Simulation summary

ScAlCO [P63mc, No. 186], +1.6% [1-100] uniaxial strain, lateral dimensions fixed by HSE06 -> computed smallest direct gap 3.385 eV